DFT results

Task: estimate the DD-PBE0 result for a-InGaZnO (In:Ga:Zn = 1:1:2) with one O atom replaced by N (at an O site originally bonded to Ga at 1.90 Å, Zn at 2.08 Å, In at 2.09 Å, Zn at 2.25 Å) (remark: a learned potential made the glass; not checked against measurements, and a related check on crystals missed; a single hole may be bound too weakly; one site in one model).
Answer: (+/0) thermodynamic transition level below the conduction band edge 1.86 eV, (0/−) thermodynamic transition level below the conduction band edge 2.00 eV, (+/0) thermodynamic transition level above the valence band edge 1.60 eV and (0/−) thermodynamic transition level above the valence band edge 1.47 eV

Q: What does PBEsol give for tetragonal (P42/nmc) Hf0.5Zr0.5O2 with Ga on 6.25% of the cation sites and compensating vacancies on 1.56% of the O sites (clamped to the polar phase's (001) plane at -3% biaxial strain, in its own lowest orientation, one quasi-random Hf15Zr15Ga2O63 cell) (remark: the same calculation in r2SCAN+rVV10 missed its lab check)?
A: The relative energy with respect to the ferroelectric Pca2_1 film is -19.9 meV per formula unit.

Task: estimate the PBEsol ΔSCF on r²SCAN geometries result for Y incorporated on the Ga sublattice (YGa) in GaN (charge 0, atom: N with 3 Ga at 1.91 to 1.92 Å and 1 Y at 2.18 Å, 2.2 Å from the defect) (remark: such values missed their lab check).
Answer: ΔE_B(N 1s) relative to the perfect crystal -0.56 eV

Task: estimate the PBEsol ΔSCF on r²SCAN+rVV10 geometries result for a surface Ni atom (bonded to 6 Al and 4 Ni, and to Ti of the adsorbate; 0.1 Å below the adsorbate-free surface's top heavy atom; one of 2 alike) beside intact adsorbed Ti(NMe2)4 on bare NiAl(110) (coverage 1.08 per nm²) (remark: its lab check passed, but had no case like this).
Answer: Ni 2p3/2 binding energy (referenced to the Fermi level, calibrated to one measured line) 852.64 eV and Ni 2p3/2 binding energy shift relative to the substrate peak -0.23 eV

Task: estimate the transition-state theory on r²SCAN+rVV10 result for the reaction Hf(NMe2)4 → Hf(NMe2)3* + NMe2* (Hf(NMe2)4 = tetrakis(dimethylamido)hafnium) on amorphous Ta2O5 with 4.7 OH per nm² (1.27 nm² cell, gas at 10 Pa) (remark: this method missed its lab check on sticking probabilities; crowded by its periodic images; one patch of a glass that a learned potential made; the product can fall back, so it assumes a further step that takes 1 s; the slab has a lower form; with estimated vibrations).
Answer: log10 of the net rate per site in s⁻¹ at 150 °C, ignoring competing reactions -4.7, log10 of the net rate per site in s⁻¹ at 250 °C, ignoring competing reactions -4.0, log10 of the net rate per site in s⁻¹ at 350 °C, ignoring competing reactions -5.6 and log10 of the net rate per site in s⁻¹ at 450 °C, ignoring competing reactions -7.6

Q: What does optB88-vdW//rev-vdW-DF2 give for the dissociation step *Al(CH3)Cl2 → *AlCl2 + *CH3 on the (321) facet of Mo (remark: this method puts whole depositions too far uphill)?
A: The reaction energy E_rxn, non-interacting separate adsorbates is -0.48 eV.

Task: estimate the transition-state theory on rev-vdW-DF2//r²SCAN+rVV10 result for Si3H8 adsorbed on amorphous Al2O3 with 7.2 OH per nm² (1.11 nm² cell, gas at 10 Pa) (remark: not checked against measurements; includes a surface proton's move; one patch of a glass that a learned potential made; the slab has a lower form).
Answer: log10 of the equilibrium fractional coverage by the intact molecule at 250 °C, ignoring reactions -7.0

Task: estimate the HSE06-D3(BJ)//r²SCAN+rVV10 result for the reaction H* + H* → H2(g) (recombinative desorption) at neighbouring atoms of two dimers in one row (Si-H and Si-H) on H-covered Si(001) 2×1 with one Sb atom bonded to the first atom as its dimer partner (no H on Sb, 2.36 nm² cell) (remark: r2SCAN+rVV10 missed its lab check on barriers).
Answer: E_a 2.32 eV, activation energy of the reverse reaction starting from the adsorbed products 0.06 eV and overall barrier height, largest energy difference between any state and a later, higher one, counting desorption 2.34 eV

Task: estimate the HSE06 result for an interstitial N atom (N_i) in Si (net spin 1 μB at charge 0 and 0 μB at charge -1, in a metastable form at charge 0) (remark: such barriers missed their lab check, and real ones can be far lower).
Answer: electron capture barrier from Marcus theory (initial charge state 0) 0.74 eV

Task: estimate the r2SCAN result for a free-standing 2.99 nm thick (110) film of TiN (Fm-3m) (20 atomic layers, 300 K, current along [1-10]) (remark: not checked against measurements).
Answer: width-normalized ballistic conductance at ΔE_F = -0.2 eV 31.5 G₀/nm, width-normalized ballistic conductance at ΔE_F = -0.1 eV 30.6 G₀/nm, width-normalized ballistic conductance at ΔE_F = +0.1 eV 32.8 G₀/nm and width-normalized ballistic conductance at ΔE_F = +0.2 eV 33.2 G₀/nm

Q: What does r2SCAN give for an In atom (neighbours O at 2.11, 2.14 and 2.19 Å; H at 1.91 Å; nearest metal Zn at 3.06 Å; 1.91 Å from the defect) with the most spin in its sphere at an O vacancy holding one H (charge 0; as H on metal; the missing O was bonded to 3 In; nearest metals In at 2.0 Å, In at 2.0 Å, In at 2.7 Å, In at 3.4 Å and In at 3.5 Å) in a-In-Zn-O (cation ratio In:Zn = 2:1) (remark: not checked against measurements; a learned potential made the glass; it may ionize in a larger cell; this method's Ga and In couplings were 30 to 70% too small in two measured radicals; the isotropic part lacks core polarization; this form is never the stable one in HSE06)?
A: The isotropic part of the ¹¹⁵In hyperfine tensor is 2435 MHz, the smallest-magnitude principal value of the ¹¹⁵In hyperfine tensor is 2348 MHz, the intermediate-magnitude principal value of the ¹¹⁵In hyperfine tensor is 2350 MHz and the largest-magnitude principal value of the ¹¹⁵In hyperfine tensor is 2607 MHz.

Q: What does HSE06 give for Te incorporated on the O sublattice (TeO) in monoclinic HfO2 (P21/c) (on the O site with 4 Hf neighbours at a mean 2.20 Å, net spin 1 μB at charge +5 and 0 μB at charge +4, in a metastable form at charge +5) (remark: it has rearranged away from the named sites; one charge is never the lowest (negative U); an unsure charge correction; such energies were too low in their lab check)?
A: The vertical luminescence energy for conduction-band electron capture, initial defect charge +5 is 3.91 eV.

Q: What does r²SCAN+rVV10 give for the band of the antisymmetric Si-O stretch of O bonded to two Si (mixed with the rock of CH3 bonded to N; one mode per cell) at the reacting site after the step O-H* + SiMe3(NMe2) → O-SiMe2(NMe2)* + CH4 on amorphous SiO2 with a surface OH density of 4.1 nm⁻² (1.5 nm² cell) (remark: one small patch, and a learned potential made the glass; noisy force constants; the product may have lower forms)?
A: The Cartesian IFC between the bonded atoms in the bond direction is 26.1 eV/Å² and the portion of the band attributable to the stated motion is 57 %.

Q: What does r²SCAN-D4//PBE0-D3(BJ) give for the gas-phase reaction TaEt → Ta + Et (remark: spin-orbit coupling is treated only roughly)?
A: The bond strength as the dissociation enthalpy at T = 298 K is 201.7 kJ mol⁻¹.

Task: estimate the ωB97M-V//ωB97X-D3(BJ) result for the gas-phase dissociation CF2=CH⁻ → C2HF + F⁻ (parent molecule: 2,2-difluorovinyl radical) (remark: not checked against measurements).
Answer: energy change on dissociation at 0 K 1.34 eV

Q: What does PBEsol at r²SCAN's lattice give for F on O's site next to interstitial H in ZrSiO4 (I41/amd) (charge -1, C1 symmetry, local vibrational mode: the highest of 4, mainly a stretch of Si-H)?
A: The wave number within the harmonic approximation is 2135 cm-1.